Within transition-state theory on HSE06-D3(BJ)//r²SCAN+rVV10 with a ωB97M-V cluster correction, the etch step (*Si)2(*SiCl)SiCl + HCl(g) → (*Si)(*SiCl)SiCl2 + *SiH (HCl breaking the Si-Si back bond; biaxially strained by +2%) on Si(100)-(2×1):Cl with one Cl per dimer atom (1.23 nm² surface cell) (remark: r2SCAN+rVV10 missed its lab check on barriers) is found to have a log10 of the rate of crossing the barrier in s⁻¹ (from the gas at 1 Torr, per free site, 25 °C) of -22.5, a log10 of the rate of crossing the barrier in s⁻¹ (from the gas at 1 Torr, per free site, 250 °C) of -11.7, a log10 of the rate of crossing the barrier in s⁻¹ (from the gas at 1 Torr, per free site, 600 °C) of -5.8 and a log10 of the rate constant of crossing the barrier in s⁻¹ (from the adsorbed state, 25 °C) of -16.5. Within transition-state theory on ωB97M-V//r²SCAN+rVV10, the etch step (*O)Si(CH3)3 + HF(g) → (*O)SiF(CH3)2 + CH4(g) (HF replacing CH3) on α-cristobalite SiO2(101) with 2.4 OSiMe3 and 2.4 OH per nm² (1.63 nm² cell) (remark: r2SCAN+rVV10 missed its lab check on barriers) is found to have a log10 of the rate of crossing the barrier in s⁻¹ (from the gas at 1 Torr, per free site, 25 °C) of -20.3, a log10 of the rate of crossing the barrier in s⁻¹ (from the gas at 1 Torr, per free site, 250 °C) of -10.6, a log10 of the rate of crossing the barrier in s⁻¹ (from the gas at 1 Torr, per free site, 600 °C) of -5.3, a log10 of the rate constant of crossing the barrier in s⁻¹ (from the adsorbed state, 25 °C) of -16.0, a log10 of the rate constant of crossing the barrier in s⁻¹ (from the adsorbed state, 250 °C) of -4.1 and a log10 of the rate constant of crossing the barrier in s⁻¹ (from the adsorbed state, 600 °C) of 2.2.